Calculated properties

Compound  Symmetry  Case  Theory  Remark  Total energy with respect to the I4mm-ordered phase [meV atom⁻¹]
Ca4PSbO  Amm2, no. 38  ordering with Amm2 symmetry, 67% of pairs unlike  r2SCAN  doubtful: it includes the strain energy of another functional's geometry  12.58
SrYCoO4  Cmmm, no. 65  ordering with Amm2 symmetry, 67% of pairs unlike  LDA  doubtful: it includes the strain energy of another functional's geometry  16.74